Computed values

Calculations on the initial uptake of (cyclopentadienyl)tris(dimethylamido)hafnium after the inhibitor 1,3-dimethylimidazol-2-ylidene (100 Pa; a full layer wherever it stays) on clean copper (111) versus OH-terminated amorphous HfO2 (6.7 OH/nm²) (precursor at 10 Pa) with transition-state theory on optB88-vdW//r²SCAN+rVV10 (no better than guessing on published processes) (remark: r2SCAN+rVV10 missed its lab check on sticking probabilities; first steps on ideal surfaces, not a film's selectivity; one patch of a glass that a learned potential made; this approach missed its lab check on selectivity; uptake on Cu(111) is rough) yield a log10 uptake rate on Cu(111) minus log10 uptake rate on HfO2 at 350 °C of -13.9.